Calculated properties

formula	space group	system	method	result
1T-PdSe₂	P3̄m1, trigonal	+2.4% uniaxial strain along [0001]	DFT-HSE06	electronic DOS in a window of about ±0.2 eV centered on the Fermi energy 0.289 states/eV per atom; average v_F 4.604 10⁵ m/s
Ta₅Mn₃ intermetallic	P4/mmm, tetragonal	-	DFT-r2SCAN	electronic DOS in a window of about ±0.2 eV centered on the Fermi energy 0.311 states/eV per atom
NbHf₂Se₂Te₄	P3m1, trigonal	on the lattice of NbMo2Se2Te4	DFT-r2SCAN	electronic DOS in a window of about ±0.2 eV centered on the Fermi energy 0.763 states/eV per atom
cobalt zinc boride (Co₃Zn₂B₂)	Cmmm, orthorhombic	-	PBEsol+SOC	electronic DOS in a window of about ±0.2 eV centered on the Fermi energy 0.772 states/eV per atom; largest local magnetic moment (spin contribution) 0.819 Bohr magnetons; largest absolute orbital contribution to an atom's magnetic moment 0.037 Bohr magnetons
LuPd3B	Pm-3m	-	TASK	electronic DOS in a window of about ±0.2 eV centered on the Fermi energy 0.444 states/eV per atom
Nb₃Co₂Al₃ intermetallic	P6̄2m, hexagonal	-	DFT-r2SCAN	electronic DOS in a window of about ±0.2 eV centered on the Fermi energy 0.354 states/eV per atom; spin polarization near the Fermi level -5.31 %; polycrystalline shear modulus in the Voigt-Reuss-Hill approximation 89.86 GPa; polycrystalline Young's modulus (Hill) 227.8 GPa; c11 276.0 GPa; c12 103.6 GPa
zinc-blende WN	-	-	DFT-PBEsol	electronic DOS in a window of about ±0.2 eV centered on the Fermi energy 0.921 states/eV per atom; average v_F 4.693 10⁵ m/s; total energy with respect to the P63mc structure 472.0 meV atom⁻¹
Ti₂Mn₂Pd₂AlGe	P4̄m2, tetragonal	-	DFT-HSE06	electronic DOS in a window of about ±0.2 eV centered on the Fermi energy 0.313 states/eV per atom
Ni₃Co₄Al intermetallic	P4/mmm, tetragonal	on the lattice of Ti3Co4Al	DFT (LDA)	electronic DOS in a window of about ±0.2 eV centered on the Fermi energy 1.994 states/eV per atom; spin polarization near the Fermi level -77.71 %; largest local magnetic moment (spin contribution) 1.454 Bohr magnetons
Mo₃Al₄ intermetallic	I4/mmm, tetragonal	on the lattice of Fe3Al4	AM05	electronic DOS in a window of about ±0.2 eV centered on the Fermi energy 0.659 states/eV per atom
cobalt iridium silicide (Co₃Ir₂Si₅)	C2/m, monoclinic	+1.6% uniaxial strain along [100]	MS0	electronic DOS in a window of about ±0.2 eV centered on the Fermi energy 0.410 states/eV per atom
GePbC	P3̄m1, trigonal	-	rev-vdW-DF2	electronic DOS in a window of about ±0.2 eV centered on the Fermi energy 0.190 states/eV per atom
YAgAl intermetallic	P6₃/mmc, hexagonal	on the lattice of YZnAl	DFT-PBEsol	electronic DOS in a window of about ±0.2 eV centered on the Fermi energy 0.657 states/eV per atom
IrCuHgGa	I-4m2	-	DFT (LDA)	electronic DOS in a window of about ±0.2 eV centered on the Fermi energy 0.370 states/eV per atom; average v_F 6.433 10⁵ m/s
ScHf₃C₂Te₂	P3m1, trigonal	-	DFT (LDA)	electronic DOS in a window of about ±0.2 eV centered on the Fermi energy 0.324 states/eV per atom
PtCu3	Pmm2	-	DFT-HSE06	electronic DOS in a window of about ±0.2 eV centered on the Fermi energy 0.222 states/eV per atom; average v_F 10.14 10⁵ m/s